{"formula": "defect complex of Al_Ga and H near the interface of amorphous SiO2 on amorphous InGaZnO4", "case": "at a depth of 6.4 Å in amorphous InGaZnO4 from interface 1", "xc": "HSE06", "remark": "one site in one model; shallow levels aren't counted", "stable charge state q for any EF in the a-InGaZnO4 gap [e]": 1}
{"formula": "Sn on Ga's site near the interface of amorphous HfO2 on amorphous InGaZnO4", "case": "2.9 Å into the amorphous InGaZnO4 from interface 1", "xc": "TASK", "remark": "one site in one model; shallow levels aren't counted", "stable charge state q for any EF in the a-InGaZnO4 gap [e]": 1}
{"formula": "an O vacancy with added 2 F near the interface of amorphous Al2O3 on amorphous InGaZnO4", "case": "6.4 Å into the amorphous InGaZnO4 from interface 1", "xc": "HISS", "remark": "one site in one model; shallow levels aren't counted", "stable charge state q for any EF in the a-InGaZnO4 gap [e]": 0.00}